r2SCAN meta-GGA predicts that the (11-21) surface of HfPtAl (space group P-62m) has a surface energy γ of 1.8 J m⁻².

r2SCAN meta-GGA predicts that Zr3Fe4Sn4(011) (space group Pnma) has a surface energy γ of 1.5 J m⁻².

r2SCAN meta-GGA predicts that MnFe3Al(11-2) (space group P21/c) has a surface energy γ of 2.2 J m⁻².

DFT (PBEsol) gives Ti5In4Al(110) (space group P4/mmm) a surface energy γ of 1.5 J m⁻².

r²SCAN+rVV10 gives PH4Br(221) (space group P4/nmm) a surface energy γ of 0.3 J m⁻².

r2SCAN meta-GGA gives LaCo4B(11-23) (space group P6/mmm) a surface energy γ of 1.8 J m⁻².

r2SCAN meta-GGA predicts that MgCdZn2Se4(102) (space group I-42m) has a surface energy γ of 0.4 J m⁻².

r2SCAN meta-GGA predicts that Ho3CuGeS7(20-21) (space group P63) has a surface energy γ of 0.8 J m⁻².

r2SCAN meta-GGA predicts that CdGaSbS(01-18) (space group R3m) has a surface energy γ of 0.5 J m⁻².

r2SCAN meta-GGA gives Ti4As3(611) (space group I-43d) a surface energy γ of 1.4 J m⁻².

r2SCAN meta-GGA predicts that Ti3GeO8(100) (space group Cmmm) has a surface energy γ of 0.7 J m⁻².

r2SCAN meta-GGA gives LiGeBO4(101) (space group I-4) (remark: may be polar) a surface energy γ of 1.2 J m⁻².